Simulation summary

Gd_Hf–V_O pair at the 180° (100) DW in polar o-phase HfO2 (Pca2_1), DW with inverted tetragonal pattern and registered polar layers, defect charge +1, at (0, 0, 0) and (0.25, -0.25, 0.25) in non-polar parent-cell coordinates, 3c-O site, wall area per defect 51 Å² by r2SCAN+rVV10 (remark: not checked against measurements; uncorrected for its images' field, which can attract the wall) => size of its energy difference between the two domains 0.014 eV